Calculated properties

wurtzite aluminum nitride [P6_3mc], S–Li defect pair (S_N–Li_Al), charge +2, spin 3/2, about C3v symmetry, nucleus: N with 3 Al at 1.90 to 1.94 Å and 1 Li at 2.05 Å, with the most spin, mean of 3 alike | HSE (remark: the ground state is unsure) | ¹⁴N isotropic hyperfine coupling constant: 7.38 MHz | dipolar hyperfine coupling T of ¹⁴N (A∥ = A_iso + 2T): 11.9 MHz | quadrupolar coupling constant CQ for nitrogen-14: 5.45 MHz | asymmetry parameter of the electric-field-gradient (EFG) tensor: 0.04 | Voronoi spin population of the atom: 0.755 electrons | net s-electron spin within the atom's projector augmented-wave sphere: 0.018 electrons